Computed values

1. L12 InPt3 in No. 221, uniaxial [111] strain of +2.25%: HSE06 frequency of the lowest Γ-point optical mode (negative values denote imaginary frequencies) 97.89 1/cm
2. Ta2Mo3 in I4/mmm, on the lattice of W2Mo3: PBEsol (remark: without LO-TO splitting) ω_max(Γ) 281 1/cm
3. InO2Y in No. 166: r²SCAN (remark: without LO-TO splitting) ω_max(Γ) 568 1/cm
4. Al3PtTa2 in No. 166: PBEsol V/N 15.3 Å3/atom
5. Heusler Fe2GeMn: PBEsol+DMFT largest paramagnetic-state d-shell local moment at long times 2.779 μ_B, largest equal-time local magnetic moment of any d shell 3.097 μ_B
6. Cu2AgB in R3m, on the lattice of Pd2AgB: PBEsol ρλ perpendicular to the c-axis 9.543 10⁻¹⁶ Ω m², ρλ along the c-axis 12.48 10⁻¹⁶ Ω m²
7. CuGaHg2STe3 in No. 1: HSE06 E_form -0.37 eV/atom
8. YInGaAlP4 in Pm: LDA V/N 23.3 Å3/atom
9. YFe2Ga2C in P4/mmm, +3% biaxial strain in the (001) plane, other dimensions held: SOGGA (remark: without LO-TO splitting) ω_max(Γ) 460 1/cm
10. ZnPb4SSe4 in Imm2: r²SCAN frequency of the lowest Γ-point optical mode (negative values denote imaginary frequencies) -111.5 1/cm
11. ordered Cd0.6Hg0.4Se in No. 160, lattice fixed to that of Cd3Hg2S5: HSE06 calculated minimum vertical band gap 0.798 eV
12. Sc6BiAs2Se3 in C2/m: PET-OMat-S (machine-learned potential) Hill-averaged shear modulus GH 43.25 GPa, Hill Young's modulus EH 109.1 GPa, ν (Hill average) 0.261, longitudinal acoustic velocity (polycrystalline average) 4.926 km s⁻¹, shear sound speed (polycrystalline) 2.802 km s⁻¹, Debye temperature ΘD from the average sound velocity 332.3 K
13. CaZnAs in C2/m: PBEsol V/N 22.0 Å3/atom
14. Ge2MgS2Te in No. 156: PBEsol (remark: without LO-TO splitting) ω_max(Γ) 270 1/cm
15. Al2As4Ga3P in No. 160, -2.4% uniaxial deformation along [11-20], cell otherwise fixed: r²SCAN frequency of the lowest Γ-point optical mode (negative values denote imaginary frequencies) 48.37 1/cm
16. AlAu5Cd in No. 123: PET-OMat-S (machine-learned potential) E_form -0.24 eV/atom
17. Ga2GeSe in I-42d: r²SCAN E_form -0.35 eV/atom
18. AsNa3Sb2Sr3 in No. 189, pressurized to 6 GPa: r²SCAN static dielectric constant κ 12.5
19. Sr4Ag in Pm-3m: r²SCAN electron-phonon resistivity at 300 K 20.7 uOhm cm
20. K2Na2Te4Ti in No. 21, (100) biaxial strain, ε = -2%: HSE06 a-axis length 7.102 Å, lattice constant b 14.43 Å, c 7.150 Å, density 3.094 g/cm^3, average nearest-neighbor distance 2.933 Å, shortest Na–neighbor distance in the first coordination shell 3.014 Å
21. Cu5Ga in No. 65, (001) biaxial strain, ε = +1%: r²SCAN+D3(BJ)-ATM D(E) averaged from about 0.2 eV below to about 0.2 eV above EF 0.308 states/eV per atom, ΔE vs. the undeformed cell 1.160 meV atom⁻¹, mean in-plane stress (negative in compression) 1.390 GPa
22. K2PdS2 in Cmc21: HSE06 shear sound speed (polycrystalline) 2.101 km s⁻¹, Debye temperature ΘD from the average sound velocity 239.3 K
23. Ag2ZnGa in Cmmm: BEEF-vdW E_form 0.02 eV/atom
24. Cu2GeTe4Zn in No. 82, (110) biaxial strain, ε = +1%: HISS V/N 27.5 Å3/atom
25. In7P2Sb5 in No. 160: r²SCAN V/N 32.4 Å3/atom
26. Al2GaInP4 in No. 38: r²SCAN V/N 21.7 Å3/atom
27. NiRu2 in No. 139: HSE06 (remark: doubtful: it includes the strain energy of another functional's geometry) E_form 0.24 eV/atom
28. ordered Mg0.75Zn0.25Se in No. 38: r²SCAN density 3.556 g/cm^3, average nearest-neighbor distance 2.513 Å, a-axis length 4.201 Å, lattice constant b 10.14 Å, c 9.958 Å, average distance from Mg to its 4 nearest neighbors 2.566 Å
29. Ta2WVC4 in Pmm2: SevenNet-l3i5 (machine-learned potential) (remark: without LO-TO splitting) ω_max(Γ) 710 1/cm
30. CaCdCu4O6 in Pmm2: HSE06 V/N 12.1 Å3/atom
31. ordered In0.875Al0.125As in No. 216: LDA E_form -0.23 eV/atom
32. ordered In0.5Ga0.5Ni in No. 123: vdW-DF2 Debye temperature ΘD from the average sound velocity 224.4 K